Ti(N(CH$_3$)$_2$)2Cl$_2$* + AlH$_3$* → Ti(N(CH$_3$)$_2$)2Cl* + AlH$_3$Cl* on the Al-terminated Al$_3$Ti(110) surface | harmonic transition-state theory on rev-vdW-DF2 (remark: this method missed its lab check on barriers) | log10(k$_f$/s⁻¹) at 200 °C, per site at unit coverages: 6.1 | log10(k$_f$/s⁻¹) at 300 °C, per site at unit coverages: 7.3 | log10(k$_f$/s⁻¹) at 400 °C, per site at unit coverages: 8.2 | log10 of the backward rate constant in site⁻¹ s⁻¹ at 300 °C and unit coverages: 5.4
the reaction SiF2CH3* → CH3* + SiF2* on Si-terminated CoSi2(111) | harmonic transition-state theory on r2SCAN+rVV10//rev-vdW-DF2 (remark: the same calculation in rev-vdW-DF2 missed its lab check on barriers) | 200 °C forward rate constant, log10(k/s⁻¹): 5.3 | 300 °C forward rate constant, log10(k/s⁻¹): 6.4 | 400 °C forward rate constant, log10(k/s⁻¹): 7.3 | log10 of the backward rate constant in site⁻¹ s⁻¹ at 300 °C and unit coverages: 7.2
step in which adsorbed CH$_3$C(O)$_2$CHC(CH$_3$)O and adsorbed O react to give adsorbed CH$_3$C(O)$_2$CHC(CH$_2$)O and adsorbed OH on Mo(110) | harmonic transition-state theory on rev-vdW-DF2 (remark: this method missed its lab check on barriers; the barrier may be too low, as DFT didn't follow the whole path) | log10(k$_f$/s⁻¹) at 200 °C, per site at unit coverages: 0.1 | log10(k$_f$/s⁻¹) at 300 °C, per site at unit coverages: 2.3 | log10(k$_f$/s⁻¹) at 400 °C, per site at unit coverages: 3.9 | log10 of the backward rate constant in site⁻¹ s⁻¹ at 300 °C and unit coverages: 7.9
CH$_3$CH$_2$CH$_2$CH$_2$(ads) → CH$_3$CH$_2$CH$_2$CH(ads) + H(ads) on the Pt(111) surface | harmonic transition-state theory on optB88-vdW//rev-vdW-DF2 (remark: the same calculation in rev-vdW-DF2 missed its lab check on barriers) | 200 °C forward rate constant, log10(k/s⁻¹): 5.1 | 300 °C forward rate constant, log10(k/s⁻¹): 6.5 | 400 °C forward rate constant, log10(k/s⁻¹): 7.5 | log10 of the backward rate constant in site⁻¹ s⁻¹ at 300 °C and unit coverages: 6.7
H$_2$O(ads) → OH(ads) + H(ads) on the Rh(211) surface | harmonic transition-state theory on rev-vdW-DF2 (remark: this method missed its lab check on barriers) | 200 °C forward rate constant, log10(k/s⁻¹): 7.2 | 300 °C forward rate constant, log10(k/s⁻¹): 8.0 | 400 °C forward rate constant, log10(k/s⁻¹): 8.6 | log10 of the backward rate constant in site⁻¹ s⁻¹ at 300 °C and unit coverages: 4.1 | log10 of the reaction probability per gas-surface collision at 300 °C: -1.3
cyclo[C(CHCH$_2$)CHCHCHCH]_ad + O_ad → cyclo[C(CHCH)CHCHCHCH]_ad + OH_ad on the (211) surface of Ir | harmonic transition-state theory on rev-vdW-DF2 (remark: this method missed its lab check on barriers) | log10(k$_f$/s⁻¹) at 200 °C, per site at unit coverages: -1.8 | log10(k$_f$/s⁻¹) at 300 °C, per site at unit coverages: 0.7 | log10(k$_f$/s⁻¹) at 400 °C, per site at unit coverages: 2.5 | log10 of the backward rate constant in site⁻¹ s⁻¹ at 300 °C and unit coverages: 3.8
the reaction N2H4* → 2 NH2* on N-terminated ε-TaN(10-11) | harmonic transition-state theory on optB88-vdW//rev-vdW-DF2 (remark: the same calculation in rev-vdW-DF2 missed its lab check on barriers) | 200 °C forward rate constant, log10(k/s⁻¹): 11.5 | 300 °C forward rate constant, log10(k/s⁻¹): 11.8 | 400 °C forward rate constant, log10(k/s⁻¹): 12.1 | log10 of the backward rate constant in site⁻¹ s⁻¹ at 300 °C and unit coverages: -22.9 | log10 of the reaction probability per gas-surface collision at 300 °C: 0.0
elementary step Ti(NH)Br* → TiNBr* + H* at the N/Ti-terminated (100) surface of TiN | harmonic transition-state theory on r2SCAN+rVV10//rev-vdW-DF2 (remark: the same calculation in rev-vdW-DF2 missed its lab check on barriers; the barrier may be too low, as DFT didn't follow the whole path) | 200 °C forward rate constant, log10(k/s⁻¹): 3.2 | 300 °C forward rate constant, log10(k/s⁻¹): 4.8 | 400 °C forward rate constant, log10(k/s⁻¹): 5.9 | log10 of the backward rate constant in site⁻¹ s⁻¹ at 300 °C and unit coverages: 10.9